Computed values

formula & symmetry & system & functional & remark & result \\
\hline
Y2ScInN4 & P4/mmm, No. 123 & - & vdW-DF3-opt1 & - & elastic constant C44 122.3 GPa; Poisson's ratio from the Hill-averaged bulk and shear moduli 0.221; longitudinal wave velocity of the polycrystalline aggregate 7.394 km/s; isotropic aggregate VS 4.426 km/s; ΘD (elastic) 615.4 K \\
TiSiC2 & R3m, No. 160 & at 4.5 GPa & r2SCAN-L & - & atomic volume 11.4 Å^3/atom \\
In3AlSe6 & R3, No. 146 & - & rev-vdW-DF2 & - & density of electronic states g(E) within roughly 0.2 eV on either side of the Fermi level 0.125 states/eV per atom \\
LiGaSSe & I212121, No. 24 & -3% equibiaxial strain in (010) & DFT (r2SCAN) & - & calculated E_gap 3.21 eV \\
YRh2Zn3 & P6/mmm, No. 191 & - & SevenNet-l3i5 (machine-learned potential) & - & E_form -0.61 eV/atom \\
TiN & Cmcm & on the lattice of MoN & DFT (r2SCAN) & - & density of electronic states g(E) within roughly 0.4 eV on either side of the Fermi level 0.595 states/eV per atom \\
HfZrSnSe6 & P312, No. 149 & - & B1WC & - & calculated direct band gap 0.987 eV \\
KHBr2 & I4/mcm, No. 140 & - & LAK & - & harmonic mean of the directional hole effective masses 1.066 m₀ \\
CaSnO3 & Cmcm, No. 63 & - & DFT (r2SCAN) & - & ΘD (elastic) 540.0 K \\
WRuSiGe3 & Amm2, No. 38 & - & hybrid DFT (HSE06) & doubtful: it includes the strain energy of another functional's geometry & E_form 0.00 eV/atom \\
BeTlAlSe4 & I-4 & - & DFT (PBEsol) & - & harmonic mean of the directional hole effective masses 0.257 m₀; Voigt–Reuss–Hill shear modulus 22.82 GPa; VRH Young's modulus 57.85 GPa; elastic constant C11 60.09 GPa; elastic constant C12 27.68 GPa \\
RbScC2S4O2 & P-1, No. 2 & - & DFT (r2SCAN) & - & static εr 9.7 \\